Calculated properties

formula & system & method & remark & energy of the transition state less that on the clean surface, both relative to the gas [eV] \\
\hline
decomposition of surface-bound CH$_{3}$OH to surface-bound CH$_{3}$O and H on Mo(110) with 8.9 coadsorbed Cl atoms per nm² & slab area 1.12 × 10⁻¹⁴ cm² per cell & r²SCAN+rVV10//rev-vdW-DF2 & the same calculation in rev-vdW-DF2 missed its lab check on clean surfaces' barriers; it binds differently on the clean surface & 1.14 \\